First-principles data

orthorhombic La3Zn3In2 intermetallic in Cmcm; r2SCAN meta-GGA; Im ε_inter at ħω = 3 eV 9.2; Im ε_inter at ħω = 5 eV 7.8
hexagonal indium molybdenum sulfide (InMoS2) in P63/mmc; r2SCAN+rVV10; Im ε_inter at ħω = 3 eV 13; Im ε_inter at ħω = 5 eV 10
tetragonal Ti2Ni2Pt intermetallic in P4/mbm; r2SCAN meta-GGA; Im ε_inter at ħω = 0.5 eV 56; Im ε_inter at ħω = 0.75 eV 49; Im ε_inter at ħω = 1 eV 50; Im ε_inter at ħω = 1.25 eV 30; Im ε_inter at ħω = 1.5 eV 23; Im ε_inter at ħω = 2 eV 20
monoclinic strontium palladium zinc arsenide (Sr2Pd6ZnAs) in C2/m; r2SCAN meta-GGA; Im ε_inter at ħω = 0.5 eV 32; Im ε_inter at ħω = 0.75 eV 31; Im ε_inter at ħω = 1 eV 29; Im ε_inter at ħω = 1.25 eV 22; Im ε_inter at ħω = 1.5 eV 19; Im ε_inter at ħω = 2 eV 19
tetragonal CaY3Zn4 intermetallic in P4/mmm; r2SCAN meta-GGA; Im ε_inter at ħω = 3 eV 12; Im ε_inter at ħω = 5 eV 4.5
tetragonal Hf2Ni2Ag intermetallic in P4/mbm; r2SCAN meta-GGA; Im ε_inter at ħω = 0.5 eV 76; Im ε_inter at ħω = 0.75 eV 53; Im ε_inter at ħω = 1 eV 26; Im ε_inter at ħω = 1.25 eV 21; Im ε_inter at ħω = 1.5 eV 17; Im ε_inter at ħω = 2 eV 20
rhombohedral V3Cr intermetallic in R-3m; r2SCAN meta-GGA; Im ε_inter at ħω = 0.5 eV 77; Im ε_inter at ħω = 0.75 eV 65; Im ε_inter at ħω = 1 eV 64; Im ε_inter at ħω = 1.25 eV 43; Im ε_inter at ħω = 1.5 eV 26; Im ε_inter at ħω = 2 eV 28
tetragonal Mg3Ga12Sn intermetallic in P4/mmm; r2SCAN meta-GGA; Im ε_inter at ħω = 0.5 eV 211; Im ε_inter at ħω = 0.75 eV 139; Im ε_inter at ħω = 1 eV 102; Im ε_inter at ħω = 1.25 eV 76; Im ε_inter at ħω = 1.5 eV 43; Im ε_inter at ħω = 2 eV 19
Cu5Au2 in C2/m; r2SCAN meta-GGA; Im ε_inter at ħω = 3 eV 7.2; Im ε_inter at ħω = 5 eV 5.3
YZr2Ir2In3 in Amm2; r2SCAN meta-GGA; Im ε_inter at ħω = 3 eV 16; Im ε_inter at ħω = 5 eV 9.4
trigonal Au2Zn7 intermetallic in P-3m1; r2SCAN meta-GGA; Im ε_inter at ħω = 0.5 eV 38; Im ε_inter at ħω = 0.75 eV 23; Im ε_inter at ħω = 1 eV 35; Im ε_inter at ħω = 1.25 eV 44; Im ε_inter at ħω = 1.5 eV 39; Im ε_inter at ħω = 2 eV 27
Y4Ni3Sn in Pmm2; r2SCAN meta-GGA; Im ε_inter at ħω = 0.5 eV 59; Im ε_inter at ħω = 0.75 eV 37; Im ε_inter at ħω = 1 eV 34; Im ε_inter at ħω = 1.25 eV 29; Im ε_inter at ħω = 1.5 eV 23; Im ε_inter at ħω = 2 eV 17
tetragonal La2Pd4Zn3Ga intermetallic in P-4m2; r2SCAN meta-GGA; Im ε_inter at ħω = 3 eV 8.0; Im ε_inter at ħω = 5 eV 4.6
hexagonal LaYRh4In2 intermetallic in P-6m2; r2SCAN meta-GGA; Im ε_inter at ħω = 0.5 eV 89; Im ε_inter at ħω = 0.75 eV 45; Im ε_inter at ħω = 1 eV 36; Im ε_inter at ħω = 1.25 eV 32; Im ε_inter at ħω = 1.5 eV 30; Im ε_inter at ħω = 2 eV 20
tetragonal Ti2Rh2In intermetallic in P4/mbm; r2SCAN meta-GGA; Im ε_inter at ħω = 0.5 eV 65; Im ε_inter at ħω = 0.75 eV 47; Im ε_inter at ħω = 1 eV 36; Im ε_inter at ħω = 1.25 eV 26; Im ε_inter at ħω = 1.5 eV 28; Im ε_inter at ħω = 2 eV 29
hexagonal Zr3Fe2Zn3 intermetallic in P-62m; r2SCAN meta-GGA; Im ε_inter at ħω = 3 eV 13; Im ε_inter at ħω = 5 eV 7.7
Hf4RhPd in Cmmm; r2SCAN meta-GGA; Im ε_inter at ħω = 3 eV 16; Im ε_inter at ħω = 5 eV 9.7
WRu4Al3 in I4/mmm; r2SCAN meta-GGA; Im ε_inter at ħω = 0.5 eV 7.0; Im ε_inter at ħω = 0.75 eV 7.0; Im ε_inter at ħω = 1 eV 11; Im ε_inter at ħω = 1.25 eV 13; Im ε_inter at ħω = 1.5 eV 15; Im ε_inter at ħω = 2 eV 23
Y2Pt4ZnSn3 in P-4m2; r2SCAN meta-GGA; Im ε_inter at ħω = 0.5 eV 85; Im ε_inter at ħω = 0.75 eV 39; Im ε_inter at ħω = 1 eV 30; Im ε_inter at ħω = 1.25 eV 21; Im ε_inter at ħω = 1.5 eV 17; Im ε_inter at ħω = 2 eV 10
rhombohedral Li2CuAl2 intermetallic in R-3m; r2SCAN meta-GGA; Im ε_inter at ħω = 3 eV 22; Im ε_inter at ħω = 5 eV 4.0
orthorhombic Ca3Ni3Ga intermetallic in Cmcm; r2SCAN meta-GGA; Im ε_inter at ħω = 3 eV 9.1; Im ε_inter at ħω = 5 eV 3.4
orthorhombic LaNiPtAl5 intermetallic in Imm2; r2SCAN meta-GGA; Im ε_inter at ħω = 3 eV 14; Im ε_inter at ħω = 5 eV 8.7
triclinic TiPd4Cu5 intermetallic in P-1; r2SCAN meta-GGA; Im ε_inter at ħω = 3 eV 13; Im ε_inter at ħω = 5 eV 5.6
AgAu2Zn in Cmmm; r2SCAN meta-GGA; Im ε_inter at ħω = 0.5 eV 109; Im ε_inter at ħω = 0.75 eV 50; Im ε_inter at ħω = 1 eV 25; Im ε_inter at ħω = 1.25 eV 12; Im ε_inter at ħω = 1.5 eV 8.0; Im ε_inter at ħω = 2 eV 5.9